Simulation summary

Calculations on a Ge dangling bond (backed by two Si and one Ge) with added OH near the interface of SiO2 on relaxed Si0.75Ge0.25(001) (0.9 Å into the Si0.75Ge0.25 from interface 1) with hybrid DFT (HSE06) (remark: one site in one model; the passivant also bonds to other atoms; its rebonding leaves an atom further out short of a bond) yield a net spin moment (charge state +2) of 0.00 μB.

Calculations on an O vacancy with added H near the interface of amorphous Al2O3 on amorphous SiO2 (1.7 Å into the amorphous SiO2 from interface 1) with hybrid DFT (HSE06) (remark: one site in one model) yield a net spin moment (charge state 0) of 1 μB, a length of the H atom's shortest bond, to Si (charge state 0) of 1.451 Å, an intrinsic atomic orbital (IAO) charge of the H atom (charge state 0) of -0.16 e and a largest Hirshfeld spin of one atom, on Si (charge state 0) of 0.31 μB.

Calculations on interstitial Ge near the interface of HfO2/SiO2 on Si0.75Ge0.25(001) strained to Si (7.0 Å into the Si0.75Ge0.25 from interface 4, the lower (001) face of Si0.75Ge0.25 against SiO2, bonded to 2 Ge + 4 Si at charge +2, bonded to 3 Si at charge -2) with hybrid DFT (HSE06) (remark: one site in one model) yield a net spin moment (charge state -1) of 1 μB, a length of the Ge atom's shortest bond, to Si (charge state -1) of 2.329 Å, an intrinsic atomic orbital (IAO) charge of the Ge atom (charge state -1) of -0.23 e and a largest Hirshfeld spin of one atom, on Ge (charge state -1) of 0.20 μB.

With hybrid DFT (HSE06), we obtain for In-site Sn with added F close to the a-HfO<sub>2</sub>/a-In<sub>2</sub>O<sub>3</sub> interface (6.6 Å into the amorphous In2O3 from interface 1) (remark: one site in one model; the passivant doesn't stay bonded at the defect) a net spin moment (charge state +2) of 0.00 μB.